AlMn3Pt4 (Im-3m, #229), on the lattice of Ni4Mn3Al by DFT-r2SCAN => magnetic moment 1.6 Bohr magnetons per atom
TaSiC2 (P6_3mc, #186) by DFT-PBEsol => ΔEf 0.1 eV per atom
Ga3NPAs (P3m1) by DFT-PBE => density of electronic states g(E) within roughly 0.2 eV on either side of the Fermi level 0.087 states/eV per atom
ordered Mg0.5Zn0.5O (Cm, #8), P3m1 order by DFT (LDA) => volume per atom 12 Å3/atom
Fe3SnSi (R3m), +1% biaxial strain in the (0001) plane by DFT-PBE => density of electronic states g(E) within roughly 0.2 eV on either side of the Fermi level 0.649 states/eV per atom, spin polarisation near the Fermi level -5.92 %, largest local magnetic moment (spin contribution) 2.017 μB, strain-induced change in total energy 2.390 meV atom⁻¹, mean biaxial stress (tension positive) 2.899 GPa
Ag3ScC (Pm-3m, #221) by DFT-r2SCAN => ΔEf 0.6 eV per atom
B2 AlCo (Pm-3m, #221), at 15 GPa by DFT (LDA) (remark: without LO-TO splitting) => highest-frequency Γ mode without LO–TO splitting 387 cm-1
zinc-blende Sn0.5Ge0.5 by DFT-PBE => compression modulus 44 GPa
CdPd5As (P4/mmm, #123), -2.25% uniaxial strain along [001], other dimensions held by DFT-PBE => density of electronic states g(E) within roughly 0.2 eV on either side of the Fermi level 0.358 states/eV per atom, strain-induced change in total energy 5.303 meV atom⁻¹, longitudinal stress in uniaxial tension (+) or compression (−) -4.698 GPa
WVO5 (Pmma, #51) by DFT-PBE => volume per atom 11 Å3/atom
InGaN2 (P3m1), +3% biaxial strain in the (0001) plane by DFT-PBEsol => strain-induced change in total energy 20.56 meV atom⁻¹, mean biaxial stress (tension positive) 7.996 GPa
AlGaSc2N4 (R3m, #160) by DFT-PBE => C13 84.13 GPa, C33 461.4 GPa, C44 108.3 GPa, Poisson's ratio (Voigt–Reuss–Hill average) 0.247, polycrystalline longitudinal sound velocity 8.813 km s⁻¹, polycrystalline transverse sound velocity 5.108 km s⁻¹